Calculated properties

Q: What does DFT-r2SCAN give for Co3PtRu2V2 (#69)?
A: The mean interatomic distance between cobalt and its 12 nearest neighbouring atoms is 2.588 angstrom.

Task: estimate the DFT-r2SCAN result for Co4RhTa3 (#65).
Answer: mean interatomic distance between cobalt and its 12 nearest neighbouring atoms 2.691 angstrom